We ran r2SCAN on Mg<sub>6</sub>La<sub>3</sub>Zn<sub>3</sub>AsP<sub>8</sub> [P321, No. 150] (two widely spaced dopants) (remark: doubtful: the cell, or its vacuum, may be too small for this result) and found that its binding energy E<sub>b</sub> of the defect pair (negative for attraction) is -0.005 eV.
We ran SevenNet-l3i5 (machine-learned potential) on Al<sub>13</sub>Ge<sub>2</sub>P<sub>10</sub>Sb<sub>5</sub> [P1, No. 1] (dopants close together) and found that its binding energy E<sub>b</sub> of the defect pair (negative for attraction) is 0.287 eV.
We ran HSEsol on Yb<sub>9</sub>Si<sub>13</sub>Ge<sub>2</sub> [P1, No. 1] (dopants close together) (remark: doubtful: it includes the strain energy of another functional's geometry) and found that its binding energy E<sub>b</sub> of the defect pair (negative for attraction) is -0.310 eV.
We ran r2SCAN on Mg<sub>2</sub>Al<sub>4</sub>Ti<sub>2</sub>SO<sub>11</sub> [P1, No. 1] (dopants close together) (remark: doubtful: the reference from which the result counts may be unsound) and found that its binding energy E<sub>b</sub> of the defect pair (negative for attraction) is -0.806 eV.